Calculated properties

Formula  Space group  Method  Lowest zone-centre optic mode frequency (negative when imaginary) [cm-1]  Direction-averaged lattice contribution to the thermal conductivity at 300 K [W/mK]  in-plane (⊥ c) lattice thermal conductivity at 300 K [W/mK]  c-axis phonon thermal conductivity κph at T = 300 K [W/mK]  Directionally averaged lattice thermal conductivity at 300 K without isotope scattering [W/mK]
KAlS2  I-4m2  PET-MAD-S 1.6 (machine-learned potential)  110.6  6.164  8.098  2.296  6.257